DFT results

We ran PBEsol ΔSCF on r²SCAN+rVV10 geometries on a surface Al atom (bonded to 5 O; 1.4 Å below the adsorbate-free surface's top heavy atom) beside the adsorbed product of the step O-H* + MoCl5 → O-MoCl4* + HCl on hydroxyl-terminated α-Al2O3(0001) at a bridging OH coverage of 15.3 nm⁻² (surface coverage 0.73 nm⁻²) (remark: its lab check passed, but had no case like this; the product may have lower forms) and found that its core-level Al 2p3/2 binding-energy shift (relative to the substrate's own line) is 0.35 eV.

We ran r²SCAN with semicore states on an O atom (bonded to 2 In and 1 Ga at 1.84 to 2.15 Å) in amorphous InGaZnO_x (In/Ga/Zn molar ratio 2/2/1) (quenched structure 8, no defects) (remark: such values missed their lab check; a learned potential made the glass) and found that its quadrupole coupling C_Q of ¹⁷O is 4.79 MHz.

When NF3 on hydroxyl-covered wurtzite ZnO (10-10) with μ1-OH, bridging OH and H2O densities of 3.0, 3.0 and 3.0 nm⁻², respectively (intact molecule, surface coverage 0.75 nm^-2) is calculated with r²SCAN+rVV10 (remark: not checked against measurements; at best metastable, as a reacted form is lower in r2SCAN+rVV10), the adsorption energy (negative if bound) is -0.30 eV.

We ran DD-PBE0 on HSE06 geometries on a zinc interstitial defect (Zn_i) in c-Si (charge +1, spin 1/2, about Td symmetry, nucleus: Si with 4 Si at 2.36 Å, 7.08 Å from the atom with the most spin, mean of 4 alike) (remark: probably depends on the cell's size; the isotropic part lacks core polarization) and found that its isotropic ²⁹Si hyperfine coupling a is -2.75 MHz and its axial ²⁹Si hyperfine coupling b (A∥ = a + 2b) is 0.01 MHz.

When N2* dissociation to 2 N* on Ni(111) is calculated with rev-vdW-DF2 (remark: this method missed its lab check), the activation barrier from the adsorbed reactant is 1.95 eV and the energy of the transition state relative to the gas-phase reactant is 1.42 eV.

We ran rev-vdW-DF2//r²SCAN+rVV10 on the reaction Hf* + 4 F* + 2 Sn(acac)2(g) → Hf vacancy + HfF2(acac)2(g) + 2 SnF(acac)(g) at a top Hf atom (originally bonded to 6 F) on (100)-oriented HfF4 surface (1.52 nm² surface cell) (remark: r2SCAN+rVV10 missed its lab check on which materials etch) and found that its overall reaction energy per atom removed is 1.82 eV.

When cobalt replacing niobium (Co_Nb) in NbC (space group No. 225) (rich limits from the elemental reference phases or the onset of spontaneous vacancy formation, neglecting secondary compound phases) is calculated with optB86b-vdW on r²SCAN geometries (remark: not checked against measurements), the solution energy (Nb-rich, Co from bulk Co) is 2.61 eV and the solution energy (C-rich, Co from bulk Co) is 2.48 eV.

When the initial uptake of bis(cyclopentadienyl)ruthenium after the inhibitor 3-hexyne (100 Pa; a full layer wherever it stays) on bare Ru(0001) vs. a-SiO2 (4.1 OH/nm²) (precursor pressure of 10 Pa) is calculated with transition-state theory on r²SCAN+rVV10 (no better than guessing on published processes) (remark: this method missed its lab check on sticking probabilities; first steps on ideal surfaces, not a film's selectivity; one patch of a glass that a learned potential made; the slab has a lower form; this approach missed its lab check on selectivity; uptake on Ru(0001) is rough), the log10 of the uptake rate on Ru(0001) over that on SiO2 (150 °C) is -10.3, the log10 of the uptake rate on Ru(0001) over that on SiO2 (250 °C) is -9.3 and the log10 of the uptake rate on Ru(0001) over that on SiO2 (350 °C) is -8.5.